At the PBEsol on r2SCAN geometries level, Ir migration by the interstitial mechanism in HfC (Fm-3m) (remark: not checked against measurements) shows an Em (3D) of 1.94 eV, a solution energy at the highest saddle point, relative to bulk Ir of 9.95 eV, a relative energy of the true interstitial configuration, referenced to the most stable configuration with the atom on a host site of 1.07 eV and a migration barrier for purely interstitial diffusion, without occupying a host lattice site of 0.86 eV.
According to HSE06 ΔSCF on r2SCAN+rVV10 geometries, an N atom (bonded to 2 C and Sn, and to Zr of the surface; one of 2 alike) of intact adsorbed Sn(NMe2)4 on bare, unpassivated (-111) surface of the monoclinic polymorph of ZrO2 (adsorbate coverage of 0.75 per nm²) (remark: its lab check passed, but had no case like this) has a N 1s binding energy (referenced to the vacuum level of the adsorbate-free surface, calibrated to one measured line) of 403.05 eV.
According to r2SCAN+rVV10, the removal of one surface atom as SnF4(g) on initially bare rutile-phase SnO2(110) with O replaced by F (2 F per O) at an areal density of 7.0 O nm⁻² (1.29 nm² supercell) (remark: not checked against measurements; a rebuilt layer, which a real surface needn't reach; an upper bound; sensitive to the slab's thickness) has a lowest removal energy found among the sites, with any ligands supplied by the surface of 2.36 eV.
At the r2SCAN level, a Zn atom (bonded to 4 O; 3.73 Å from the defect) at an O vacancy with one H 4.2 Å away (charge -1; as H on metal; the missing O was bonded to 4 Zn; the metals nearest to the vacant site are Zn at 1.5 Å, Zn at 1.7 Å, In at 2.1 Å, Zn at 2.7 Å and Zn at 3.3 Å) in amorphous In-Ga-Zn oxide (In:Ga:Zn = 1:1:4) (remark: such values missed their lab check; a learned potential made the glass; it may ionize in a larger cell; metals trap two of the electrons, and in HSE06 such forms are almost never as stable as charge +1) shows a ⁶⁷Zn NMR quadrupolar coupling parameter C_Q of -20.7 MHz and an electric field gradient asymmetry parameter of 0.49.
At the r2SCAN level, a free-standing (101) slab, 1.19 nm thick, of MoSi2 (molybdenum silicide) (I4/mmm, tetragonal) (12 atomic layers, Si termination top and bottom, bulk-truncated d12(Si–Mo) = 0.99 Å, ordered H adatoms (7.4 nm⁻²) on the top face only, 300 K, I ∥ [010], site-projected within atomic spheres) shows a proportion of the total ballistic conductance G_bal in atomic plane 6 from the top (a plane of silicon) of 0.7 %, a proportion of the total ballistic conductance G_bal in atomic plane 7 from the top (a plane of silicon) of 0.9 %, a proportion of the total ballistic conductance G_bal in atomic plane 8 from the top (a plane of molybdenum) of 18.9 %, a proportion of the total ballistic conductance G_bal in atomic plane 9 from the top (a plane of silicon) of 1.8 %, a proportion of the total ballistic conductance G_bal in atomic plane 10 from the top (a plane of silicon) of 1.8 % and a proportion of the total ballistic conductance G_bal in atomic plane 11 from the top (a plane of molybdenum) of 40.8 %.
At the rev-vdW-DF2 level, the reaction H2* → 2 H* on Si-terminated MnP-type RhSi(011) (axes b < a < c) precovered with 12.6 Si per nm² (supercell area of 1.58 nm²) (remark: the search may have missed a lower arrangement of the layer) shows a dTS(H–H) of the breaking bond of 1.00 Å, a transition-state imaginary-mode wavenumber with immobile slab atoms, sign dropped of 876 cm-1, a net adsorbate charge at the transition state from Bader analysis of -0.32 e and a ΔZPE‡ (forward) of -0.02 eV.
According to HSE06-D3(BJ)//r2SCAN+rVV10, the ligand transfer F* + Hhfac → hfac* + HF, which hands hfac to the added Zn atom (originally bonded to 5 F) on ZnF2(110) surface with one added formula unit of ZnF2 (1.65 nm² supercell) (remark: r2SCAN+rVV10 missed its lab check on barriers) has a barrier height measured from the adsorbed state of 0.56 eV, a transition-state energy vs. reactants at infinite separation of -0.69 eV and a barrier for the reverse step, starting from the adsorbed products of 0.46 eV.
According to PBEsol, Ga diffusion along the Σ7 (21-30)[0001] symmetric tilt grain boundary in hcp Ru (remark: the same calculation in r2SCAN missed its lab check) has an energy of the segregated solute minus that at its most stable site in bulk Ru of -0.96 eV.